At the scalar-relativistic r²SCAN level, an isolated pair of neutral Mg and Ti atoms (lowest electronic state found) shows a highest occupied orbital energy (1 Å apart) of -2.71 eV, a highest occupied orbital energy (1.1 Å apart) of -2.84 eV, a highest occupied orbital energy (1.2 Å apart) of -2.64 eV, a highest occupied orbital energy (1.3 Å apart) of -2.56 eV, a highest occupied orbital energy (1.4 Å apart) of -2.50 eV and a highest occupied orbital energy (1.5 Å apart) of -3.15 eV. According to ωB97M(2) with measured sublimation enthalpies, the reaction Rh(CH2CHCHCH2)Cp(g) + 9 (CH3)2NNH2(g) → Rh(s) + 9 CH3NCH2(g) + 9 HCN(g) + 29/2 H2(g) (remark: the same calculation in ωB97M-V missed its lab check) has a reaction enthalpy at 298 K of 10.67 eV.